HSE06 with independent particles gives NaLa₂BiTeSe (P3̄m1) (wavelength: 248) an absorption coefficient at 248 nm on HSE06's bands of 92.75 per μm and an electronic permittivity by independent particles on HSE06's bands of 9.14. r²SCAN gives barium bismuth copper selenide (BaBiCuSe₃) (Pnma) a density of 6.62 g/cm³, an energy above competing phases of 9 meV/atom and a cohesive energy of 3.66 eV/atom. r²SCAN predicts that copper iridium oxide (CuIr₃O₈) (Cmmm) has a largest atomic moment of 0.78 μB, a magnetisation of 0.00 T, a size of the spin polarisation at Fermi level of 0.00 % and a lead of parallel spins over the best other order of -29.7 meV per magnetic atom. r²SCAN gives BeSi₄S₉ (P4₂/mnm) a calculated least direct gap of 3.22 eV. GGA-PBEsol gives Cu5Te4 (Pmm2) a net magnetic moment of 0.00 μB/atom. r²SCAN gives SrLaAlTiO₆ (F4̄3m) a net magnetic moment of 0.00 μB/atom. Boltzmann equation in r²SCAN gives potassium aurate (Pmmm) (temperature: 300) a mean lattice thermal conductivity at 300 K by the Boltzmann equation in r2SCAN of 11.42 W/(m K), a lattice thermal conductivity in r2SCAN at 300 K in the worst direction of 2.13 W/(m K), a ratio of the lattice thermal conductivity in r2SCAN at 300 K in the best direction to that in the worst of 13.8, a mean width of the phonons, as a share of their frequency, in r2SCAN at 300 K of 2.3 % and a share of the lattice thermal conductivity that is tunnelling between modes at 300 K by the Boltzmann equation in r2SCAN of 1.28 %. r²SCAN predicts that orthorhombic lanthanum yttrium oxide (Pnma) has a volume of 15.3 Å³/atom. r²SCAN+rVV10 gives cadmium silicon arsenide (P4̄2c) a density of 5.08 g/cm³, an energy above competing phases of 58 meV/atom and a cohesive energy of 3.20 eV/atom. When CdSiAs2 (chalcopyrite, I-42d) is measured, the density is 5.12 g/cm³ (298 K, X-ray). r²SCAN gives TiP-type HfP (P63/mmc) a spin polarisation of the current, negative for the minority spin of 0.00 %, a lowest plasma frequency of any direction of 2.49 eV, a highest plasma frequency of any direction of 3.65 eV, a resistivity times mean free path of 25.9 10⁻¹⁶ Ω m², a resistivity times mean free path, along the best axis of 22.2 10⁻¹⁶ Ω m² and a resistivity times mean free path, along the worst axis of 39.2 10⁻¹⁶ Ω m². r²SCAN+rVV10 gives InSiTe3 (R-3) a density of 5.58 g/cm³, an energy above competing phases of -39 meV/atom and a cohesive energy of 3.29 eV/atom. r²SCAN gives magnesium hafnium boride (Mg₂HfB₆) (P6/mmm) a volume of 9.7 Å³/atom.